The (010) face of CsKC₂ in No. 62 (11.7 Å film) was studied in r2SCAN meta-GGA, where its IP equals 3.56 eV.
Within DFT-LDA, the (11-20) surface of ZnAlAsS in R3m (7.8 Å film) is found to have an IP of 5.75 eV.
The (100) face of RbMgBi in No. 129 (12.4 Å film) was studied in WC, where its IP equals 3.35 eV.
The (001) face of Na₅BrI₄ in No. 139 (15.8 Å film) was studied in DFT (PBEsol), where its IP equals 6.00 eV.
The (110) face of LiAlTe₂ in No. 122 (6.7 Å film) was studied in r2SCAN meta-GGA, where its IP equals 5.83 eV.
Within DFT (PBEsol), the (110) surface of vacancy-ordered double perovskite Rb2PdBr6 in Fm-3m (3.6 Å film) is found to have an IP of 6.29 eV.
Within rVV10, an isolated sheet of Ga₄TeSeS₂ in No. 6 (3 layers) (remark: doubtful) is found to have an IP of 5.04 eV.
Within r2SCAN meta-GGA, the (110) face of Ag₂PdO₂ in No. 12 (11.3 Å film) is found to have an IP of 5.72 eV.